{"compound": "Mg3CdO4", "space_group": "Pm-3m", "method": "PBEsol", "B0 [GPa]": 155}
{"compound": "HfTiN2", "space_group": "Pmmn", "system": "(010) surface, 6.6 Å film", "method": "r2SCAN", "calculated energy band gap [eV]": 0.00}
{"compound": "chalcopyrite MgSiP2", "space_group": "I-42d", "system": "(110) surface, 16.2 Å film", "method": "PBEsol", "ionization potential (IP) [eV]": 5.47}
{"compound": "MgCuAg", "space_group": "Imma", "method": "WC", "formation enthalpy [eV atom⁻¹]": -0.10}
{"compound": "In2SiS", "space_group": "R3m", "system": "(11-20) surface, 8.5 Å film", "method": "LDA", "electron affinity (EA) [eV]": 4.69}
{"compound": "CuAlTi2O6", "space_group": "R3", "method": "MACE-MPA-0 (machine-learned potential)", "formation enthalpy [eV atom⁻¹]": -2.69}
{"compound": "1T-stannic selenide", "space_group": "P3̄m1", "system": "sheet, 2-layer", "experimental value": "SnSe2 (P-3m1): electron affinity 5.18 eV (n-type)", "method": "PBE+D3", "electron affinity (EA) [eV]": 5.45}
{"compound": "GeNiSi(110)", "space_group": "F4̄3m", "system": "t_film = 3.9 Å", "method": "PBE", "D(E) averaged from about 0.2 eV below to about 0.2 eV above EF [states/eV per atom]": 0.461}
{"compound": "CoPdSi₂", "space_group": "P2₁", "method": "PBE", "remark": "doubtful: it includes the strain energy of another functional's geometry", "formation enthalpy [eV atom⁻¹]": -0.40}
{"compound": "HfTiNbN3", "space_group": "Imm2", "method": "LDA", "D(E) averaged from about 0.2 eV below to about 0.2 eV above EF [states/eV per atom]": 0.357}
{"compound": "Cr₂O₂BrCl", "system": "sheet", "method": "revPBE", "electron affinity (EA) [eV]": 4.63}
{"compound": "Ga₂NP", "space_group": "P3m1", "system": "Ga_P× center (site 3 of 3), 36-atom simulation cell, with respect to the elemental phases", "method": "PBE", "remark": "doubtful: it includes the strain energy of another functional's geometry", "defect formation enthalpy ΔHf [eV]": 2.23}